Computed values

According to r2SCAN molecular dynamics, the recoil ejection of NH3 from the surface of initially adsorbate-free TiN(100) slab with H added at an areal density of 8.4 nm⁻² (0.71 nm² cell, 0 K, initial velocity along the outward normal given to the whole NH3 unit, which is anchored by 1 N-Ti bond and whose N sits 0.65 Å below the top atom) (remark: not checked against measurements; may be off, as the trajectory didn't conserve energy well; the threshold for a recoil of one of its atoms alone could be quite different) has a minimum recoil energy for ejection of 1.47 eV and a threshold recoil energy normalized to the frozen-atom removal energy of 0.97.

According to r2SCAN molecular dynamics, the recoil ejection of AlF from the surface of initially bare α-Al2O3(0001), then modified (O replaced by 2 F: 7.3 per nm²) (kick along the outward normal to the group AlF as a whole with ligands that it shared with its neighbours, which has 2 Al-O, 3 Al-F and 1 F-Al bonds to the surface and whose Al lies 1.30 Å below the highest atom, 1.37 nm² cell at 0 K) (remark: not checked against measurements; may be off, as the trajectory didn't conserve energy well; it passes close to another atom; a weaker kick sends it skimming sideways, and might free it in the end; the threshold for a recoil of one of its atoms alone could be quite different) has a recoil ejection threshold for Al leaving as AlF3 of 8.82 eV.

According to r2SCAN molecular dynamics, the recoil ejection of MoF from the surface of initially clean Mo(100) with 2.5 F atoms added per nm² (kick along the outward normal to the group MoF as a whole with ligands that it shared with its neighbours, which has 9 Mo-Mo and 1 F-Mo bonds to the surface and whose Mo lies 1.67 Å below the highest atom, 0.79 nm² cell at 0 K) (remark: this method missed its lab check on differences between elements' cohesive energies; the threshold for a recoil of one of its atoms alone could be quite different) has a minimum recoil energy for ejection of 7.70 eV and a threshold recoil energy normalized to the frozen-atom removal energy of 1.04.